Calculated properties

Compound, Case, Functional, Remark, Result
HfAl₂O₅ with an amorphous structure, "reaction Hf-O + NH3 → Hf-NH2 + H-O of one molecule with one Hf-O bond, at one 3.89 Å bond picked for a low transition state, with the attacked Hf bonded to 6 O, and the leaving O to 1 Al and 2 Hf at angles of 64°, 67° and 134° to the bond, at the transition state", r²SCAN+rVV10, a learned potential made the glass; other bonds change too; the attacked bond doesn't fully break; a higher saddle may lie on the way, Bader charge of the attacked Hf 2.62 e; Bader charge of the leaving O -1.45 e; Bader charge of the molecule's N -1.40 e; Bader charge of the transferred H 0.55 e
HfO₂ with an amorphous structure, "reaction Hf-O + H2S → Hf-SH + H-O of one molecule with one Hf-O bond, at one 2.08 Å bond picked for a low transition state and for a low product, with the attacked Hf bonded to 6 O, and the leaving O to 3 Hf at angles of 106° and 147° to the bond, in the product", r²SCAN+rVV10, a learned potential made the glass; other bonds change too; the attacked bond doesn't fully break, Bader charge of the attacked Hf 2.61 e; Bader charge of the leaving O -1.35 e; Bader charge of the molecule's S -0.63 e; Bader charge of the transferred H 0.64 e
La₂Hf₂O₇ with an amorphous structure, "reaction Hf-O + HF → Hf-F + H-O of one molecule with one Hf-O bond, at one 2.03 Å bond picked for a low transition state, with the attacked Hf bonded to 6 O, and the leaving O to 1 Hf and 3 La at angles of 87°, 95° and 96° to the bond, before the molecule comes", r²SCAN+rVV10, a learned potential made the glass, Bader charge of the attacked Hf 2.57 e; Bader charge of the leaving O -1.36 e